Computed values

α-cristobalite SiO2(101) with 4.9 single silanols per nm², band of the symmetric Al-C stretch of CH3 bonded to Al (mixed with the rock of CH3 bonded to Al; the higher in wavenumber of 2 such; one mode per cell) at the reacting site after the step O-SiMe3* + Al2Me6 → O-Al2Me5* + SiMe4 (earlier: SiMe3(NMe2) binds at O-H and loses NMe2 as HNMe2), 1.6 nm² cell by r2SCAN+rVV10 (remark: such values missed their lab check in r2SCAN+rVV10; the product may have lower forms) → ν̃_harm 592 cm^-1